| Formula | Space group | Functional | Mean atomic volume [A^3/atom] |
|---|---|---|---|
| MgZnSSe | P4/mmm | hybrid DFT (HSE06) | 18.3 |
| VAu4 | I4/mmm | r²SCAN-L | 17.1 |